DFT results

HSE06 predicts that interstitial H near the Al2O3–InP(001) interface (In-terminated InP) (9.1 Å into the InP from interface 1, the upper cation-terminated (001) face of InP against Al2O3, bonded to 1 P at charge +1, bonded to 1 In at charge -1) (remark: one site in one model; a metastable level; its depth differs with its charge; this method missed its lab check) has a 0/-1 CTL relative to the InP VBM of 0.99 eV, an energy from the 0/-1 defect transition level up to the InP CBM of 0.33 eV, a 0/-1 trap level above the valence band edge of amorphous Al2O3 of 2.79 eV and a CTL (0/-1) depth below the a-Al2O3 CBM of 2.65 eV. HSE06 gives an As vacancy near the interface of pseudomorphic In0.5Ga0.5As on InP(001) (3.7 Å into the In0.5Ga0.5As from interface 1, at a site bonded to 2 Ga + 2 In) (remark: one site in one model; one charge is only metastable; this method missed its lab check) a +2/+1 CTL relative to the InP VBM of -0.07 eV, an energy from the +2/+1 defect transition level up to the InP CBM of 1.39 eV, a +1/0 CTL relative to the In0.5Ga0.5As VBM of 0.79 eV, an energy from the +1/0 defect transition level up to the In0.5Ga0.5As CBM of -0.27 eV, a +1/0 CTL relative to the InP VBM of 1.25 eV and an energy from the +1/0 defect transition level up to the InP CBM of 0.07 eV.